Computed values

the Σ99 (771)[1-10] symmetric tilt grain boundary in diamond-cubic C / r²SCAN (remark: a lower structure may exist) / largest interstitial void radius, measured to the nearest nucleus: 1.81 angstrom
(43-71) twin boundary of hexagonal close-packed Ru / r²SCAN / largest interstitial void radius, measured to the nearest nucleus: 2.17 angstrom
the Σ21 (4-21)[11-2] symmetric tilt grain boundary in fcc Al / r²SCAN / largest interstitial void radius, measured to the nearest nucleus: 2.30 angstrom
asymmetric 77° grain boundary (3 -1 0)/(1 1 0) in δ-Ni2Si / r²SCAN (remark: may depend on the cell's size) / largest interstitial void radius (void center to nearest nucleus): 1.92 angstrom
Σ15 (5-12)[11-2] symmetric tilt grain boundary in CsCl-type IrAl / r²SCAN / largest interstitial void radius, measured to the nearest nucleus: 2.26 angstrom
Σ77 (645)[11-2] symmetric tilt grain boundary in CsCl-type RuAl / r²SCAN / largest interstitial void radius, measured to the nearest nucleus: 2.10 angstrom
Σ83 (992)[1-10] symmetric tilt grain boundary in bcc Mo / r²SCAN / largest interstitial void radius, measured to the nearest nucleus: 2.09 angstrom
the asymmetric 54° grain boundary (-10 -3 -1)/(9 4 -3) in θ-CuAl2 / r²SCAN / largest interstitial void radius (void center to nearest nucleus): 2.17 angstrom
Σ75 (7-51)[11-2] symmetric tilt grain boundary in rock-salt TiC / r²SCAN / largest interstitial void radius, measured to the nearest nucleus: 2.00 angstrom
Σ67 (337)[1-10] symmetric tilt grain boundary in rock-salt HfN / r²SCAN (remark: may depend on the cell's size) / largest interstitial void radius, measured to the nearest nucleus: 2.25 angstrom
the Σ17 (410)[001] symmetric tilt grain boundary in fcc Rh / r²SCAN / largest interstitial void radius, measured to the nearest nucleus: 2.14 angstrom
(11-21)[1-100] symmetric tilt grain boundary in hcp Zr / r²SCAN (remark: r2SCAN puts another bulk phase lower) / largest interstitial void radius, measured to the nearest nucleus: 2.26 angstrom
the asymmetric 48.2° grain boundary (5 -7 1)/(-1 -1 1) (Σ15) in CsCl-type NiAl / r²SCAN / largest interstitial void radius (void center to nearest nucleus): 2.11 angstrom
the Σ21 (111) twist grain boundary in fluorite NiSi2 / r²SCAN / largest interstitial void radius, measured to the nearest nucleus: 2.33 angstrom
Σ3 (55-7)//(-1-13) asymmetric [1-10] tilt boundary of a rock-salt MgO bicrystal / r²SCAN / largest interstitial void radius, measured to the nearest nucleus: 2.17 angstrom
(-101) twin grain boundary in monoclinic ZrO2 / r²SCAN / largest interstitial void radius, measured to the nearest nucleus: 2.24 angstrom
Σ5 (001) twist grain boundary in diamond-cubic Si / r²SCAN / largest interstitial void radius, measured to the nearest nucleus: 2.56 angstrom
Σ3 (110) twist grain boundary in diamond-cubic Ge / r²SCAN / largest interstitial void radius, measured to the nearest nucleus: 2.79 angstrom
(21-34) twin in WC-type TaN / r²SCAN (remark: a lower structure may exist) / largest interstitial void radius, measured to the nearest nucleus: 2.23 angstrom
the asymmetric 43.2° grain boundary (5 -8 4)/(-10 -2 1) (Σ35) in L12 Al3Sc / r²SCAN / largest interstitial void radius (void center to nearest nucleus): 2.41 angstrom
the Σ57 (558)[1-10] symmetric tilt grain boundary in bcc Nb / r²SCAN (remark: may depend on the cell's size) / largest interstitial void radius, measured to the nearest nucleus: 2.12 angstrom
asymmetric 48.9° grain boundary (1 -4 0)/(-10 -2 7) (Σ51) in fcc Cu / r²SCAN / largest interstitial void radius (void center to nearest nucleus): 1.96 angstrom
CSL Σ3 asymmetric tilt grain boundary (110)/(114), common axis [1-10], in fcc gold / r²SCAN / largest interstitial void radius, measured to the nearest nucleus: 2.20 angstrom
the Σ11 (332)[1-10] symmetric tilt grain boundary in bcc W / r²SCAN / largest interstitial void radius, measured to the nearest nucleus: 2.06 angstrom
(20-21)[1-210] symmetric tilt grain boundary in hcp Ti / r²SCAN (remark: r2SCAN puts another bulk phase lower) / largest interstitial void radius, measured to the nearest nucleus: 2.05 angstrom
Σ9 (221) twin boundary in B20 CoSi / r²SCAN (remark: r2SCAN probably overstates its magnetism) / largest interstitial void radius, measured to the nearest nucleus: 1.96 angstrom
asymmetric 52.2° grain boundary (3 -4 0)/(2 -11 10) (Σ75) in CsCl-type RhAl / r²SCAN / largest interstitial void radius (void center to nearest nucleus): 2.23 angstrom
the (114)[1-10] symmetric tilt grain boundary in C11b MoSi2 / r²SCAN / largest interstitial void radius, measured to the nearest nucleus: 2.00 angstrom
Σ17 (410)[001] symmetric tilt grain boundary in fluorite CoSi2 / r²SCAN (remark: may include another fault beside the boundary; a lower structure may exist) / largest interstitial void radius, measured to the nearest nucleus: 2.37 angstrom
[001] symmetric tilt GB Σ25(710) of body-centred cubic Fe / r²SCAN (remark: r2SCAN probably overstates its magnetism) / largest interstitial void radius, measured to the nearest nucleus: 2.14 angstrom
(32-52) twin boundary of hexagonal close-packed Hf / r²SCAN (remark: a lower structure may exist; may depend on the cell's size; the boundary is a wide layer) / largest interstitial void radius, measured to the nearest nucleus: 2.24 angstrom
Σ5 (210)[001] symmetric tilt grain boundary in fcc Ag / r²SCAN / largest interstitial void radius, measured to the nearest nucleus: 2.20 angstrom